Simulation summary

Within ωB97M-V//r2SCAN+rVV10, the reaction O-Zr(NEtMe)3* + NH3 → O-Zr(NH2)(NEtMe)2* + HNEtMe (co-reactant's ligand exchange; following O-H* + Zr(NEtMe)4 → O-Zr(NEtMe)3* + HNEtMe; the grafted Zr is bonded to one O and one OH of the surface) on α-cristobalite SiO2(101) with 4.9 single silanols per nm² (1.63 nm² cell) (remark: not checked against measurements) is found to have an E_ads of the unreacted molecule (negative = bound) of -0.70 eV, a reaction energy with both reactants and products at infinite separation of 0.60 eV, an energy change from the separated reactants to the separated products, at the energetically preferred site found of -0.02 eV, an energy of the adsorbed products relative to the separated reactants, before desorption of -0.27 eV and a desorption energy E_des (gaseous product) of 0.87 eV.